Computed values

Compound & System & Theory & Remark & ¹⁷O quadrupole coupling C_Q (eQV_zz/h) [MHz] \\
\hline
InGaZnO$_4$ in a low-density amorphous state at 4.75 g/cm³ & O atom (bonded to 2 In and 2 Zn at 1.99 to 2.40 Å), pristine structure from quench run 5 & HSE06 on r²SCAN geometries & such values missed their lab check; a learned potential made the glass & 2.98 \\